DFT results

TiFePd14 (P4/mmm, no. 123) by r²SCAN -> average volume of titanium atoms by Bader partitioning 9.3 Å^3, average volume of iron atoms by Bader partitioning 10.6 Å^3, average volume of palladium atoms by Bader partitioning 15.5 Å^3
AgAuTe2 (P4/mmm) by r²SCAN -> average volume of silver atoms by Bader partitioning 19.2 Å^3, average volume of gold atoms by Bader partitioning 22.9 Å^3, average volume of tellurium atoms by Bader partitioning 27.5 Å^3
KCu3S2 (C2/m) by r²SCAN -> average volume of potassium atoms by Bader partitioning 20.2 Å^3, average volume of copper atoms by Bader partitioning 12.7 Å^3, average volume of sulfur atoms by Bader partitioning 24.1 Å^3
C18H16N2O2S2 (P-1, no. 2) by r²SCAN+rVV10 -> average volume of carbon atoms by Bader partitioning 9.7 Å^3, average volume of hydrogen atoms by Bader partitioning 6.2 Å^3, average volume of oxygen atoms by Bader partitioning 14.5 Å^3, average volume of nitrogen atoms by Bader partitioning 14.6 Å^3, average volume of sulfur atoms by Bader partitioning 23.2 Å^3
Eu(NO3)(OH)2 (P2_1, no. 4) by r²SCAN+rVV10 -> average volume of europium atoms by Bader partitioning 14.6 Å^3, average volume of nitrogen atoms by Bader partitioning 5.1 Å^3, average volume of hydrogen atoms by Bader partitioning 2.0 Å^3, average volume of oxygen atoms by Bader partitioning 13.0 Å^3
Mg4Pd5In (P4/mmm, no. 123) by r²SCAN -> average volume of magnesium atoms by Bader partitioning 5.5 Å^3, average volume of palladium atoms by Bader partitioning 24.5 Å^3, average volume of indium atoms by Bader partitioning 16.2 Å^3
Y8GeSe3S3 (R-3m, no. 166) by r²SCAN -> average volume of yttrium atoms by Bader partitioning 18.7 Å^3, average volume of germanium atoms by Bader partitioning 32.4 Å^3, average volume of selenium atoms by Bader partitioning 32.1 Å^3, average volume of sulfur atoms by Bader partitioning 27.8 Å^3
Gd2US5 (Pnma, no. 62) by r²SCAN -> average volume of gadolinium atoms by Bader partitioning 16.6 Å^3, average volume of uranium atoms by Bader partitioning 18.6 Å^3, average volume of sulfur atoms by Bader partitioning 24.7 Å^3